Calculated properties

We ran DLPNO-CCSD(T)/CBS//B3LYP-D4 plus ωB97M-V/SMD solvation on the conversion of H$_2$O + Sn(OH)$_3$(OSi(OH)$_3$) to Si(OH)$_4$ + Sn(OH)$_4$ in water (1 M undissociated species in pure water, implicit solvent only) (remark: checked against only a few measurements) and found that its Gibbs energy of reaction at 25 °C is -5.3 kJ/mol.
When the reaction in water with HCl and Nb(O)(OH)2(NHNb(O)(OH)2) as reactants and Nb(O)(OH)2(NH2) and Nb(O)Cl(OH)2 as products (undissociated species, c = 1 mol/L, pure H2O as implicit solvent only) is calculated with DLPNO-CCSD(T)/CBS//B3LYP-D4 plus ωB97M-V/SMD solvation (remark: checked against only a few measurements), the Gibbs energy of reaction at 25 °C is -98.7 kJ/mol.
We ran PBE0-D3(BJ)/SMD//B3LYP-D4 on the conversion of HBr + W(O)$_2$(OH)(OW(O)$_2$(OH)) to W(O)$_2$Br(OH) + W(O)$_2$(OH)$_2$ in water (1 M undissociated species in pure water, implicit solvent only) (remark: checked against only a few measurements) and found that its Gibbs energy of reaction at 25 °C is -7.5 kJ/mol.
We ran ωB97M-V/SMD//B3LYP-D4 on the aqueous-phase conversion of Hf(OH)$_3$(OHfF(OH)$_2$) and H$_3$PO$_4$ into P(O)(OH)$_2$(OHfF(OH)$_2$) and Hf(OH)$_4$ (1 M undissociated species in pure water, implicit solvent only) (remark: checked against only a few measurements) and found that its Gibbs energy of reaction at 25 °C is -14.9 kJ/mol and its electronic energy of reaction is -9.1 kJ/mol.
When the aqueous reaction HF + [Si(OH)3(OIn(OH)3)]⁻ → Si(OH)4 + [InF(OH)3]⁻ (undissociated molecules at 1 mol/L in pure water, no explicit solvent) is calculated with DLPNO-CCSD(T)/CBS//B3LYP-D4 plus ωB97M-V/SMD solvation (remark: checked against only a few measurements; the continuum hydrates HF too weakly; continuum solvation is poor at so high a charge), the Gibbs energy of reaction at 25 °C is -24.5 kJ/mol.
We ran PBE0-D3(BJ)/SMD//B3LYP-D4 on the aqueous reaction HF + H15FOSi10 (SMILES O[Si]1(F)[SiH]2[SiH2][SiH]3[SiH2][SiH]([SiH2]2)[SiH2][SiH]1[SiH2]3) → H16F2OSi10 (SMILES O[Si](F)(F)[SiH]1[SiH2][SiH]2[SiH2][SiH2][SiH2][SiH]([SiH2]2)[SiH2]1) (1 M undissociated species in pure water, implicit solvent only) (remark: checked against only a few measurements; the continuum hydrates HF too weakly) and found that its Gibbs energy of reaction at 25 °C is -87.8 kJ/mol.
We ran ωB97M-V/SMD//B3LYP-D4 on the aqueous reaction Si(NH2)(NHSiH3)3 + H2O → NH3 + Si(OH)(NHSiH3)3 (undissociated molecules at 1 mol/L in pure water, no explicit solvent) (remark: checked against only a few measurements) and found that its Gibbs energy of reaction at 25 °C is -50.5 kJ/mol and its electronic energy of reaction is -41.2 kJ/mol.
We ran LC-ωPBE-D3(BJ)/SMD//B3LYP-D4 on the reaction in water with HF and Nb(O)(OH)2(ONb(O)(OH)2) as reactants and Nb(O)F(OH)2 and Nb(O)(OH)3 as products (undissociated species, c = 1 mol/L, pure H2O as implicit solvent only) (remark: checked against only a few measurements; the continuum hydrates HF too weakly) and found that its Gibbs energy of reaction at 25 °C is -31.7 kJ/mol.
We ran LC-ωPBE-D3(BJ)/SMD//B3LYP-D4 on the H$_2$O$_2$ + Ge(OH)$_3$(GeH$_3$) reaction yielding H$_2$O + Ge(OH)$_3$(OGeH$_3$) in water (1 M undissociated species in pure water, implicit solvent only) (remark: checked against only a few measurements) and found that its Gibbs energy of reaction at 25 °C is -365.0 kJ/mol.
When the conversion of H$_2$O + Si(OH)$_3$(OBF(OH)) to BF(OH)$_2$ + Si(OH)$_4$ in water (1 M undissociated species in pure water, implicit solvent only) is calculated with DLPNO-CCSD(T)/CBS//B3LYP-D4 plus ωB97M-V/SMD solvation (remark: checked against only a few measurements), the Gibbs energy of reaction at 25 °C is -9.3 kJ/mol.
We ran PBE0-D3(BJ)/SMD//B3LYP-D4 on the CH$_3$C(O)OOH + SiH(OH)(GeH$_3$)$_2$ reaction yielding CH$_3$COOH + Si(OH)$_2$(GeH$_3$)$_2$ in water (1 M undissociated species in pure water, implicit solvent only) (remark: checked against only a few measurements) and found that its Gibbs energy of reaction at 25 °C is -426.4 kJ/mol.
When the aqueous reaction H2O + SiH2(OH)(SiH2F) → SiH3F + SiH2(OH)2 (undissociated molecules at 1 mol/L in pure water, no explicit solvent) is calculated with DLPNO-CCSD(T)/CBS//B3LYP-D4 plus ωB97M-V/SMD solvation (remark: checked against only a few measurements), the Gibbs energy of reaction at 25 °C is -123.9 kJ/mol.